Calculated properties

## MoPt (space group Pmma)
PBE+rVV10L results
remark: doubtful: it includes the strain energy of another functional's geometry
energy of formation: -0.33 eV per atom

## skippenite (Bi2Se2Te) (space group R-3m)
PBE+D3(BJ) results
energy of formation: -0.32 eV per atom
expt.: formation enthalpy = -128 kJ/mol